With MACE-MPA-0 (machine-learned potential), we obtain for Ag2 Cu3 [R3̄m] a K_0 of 87 GPa.
With r2SCAN meta-GGA, we obtain for La1 P1 Sr1 Te1 [R3m] an ε_s of 17.4.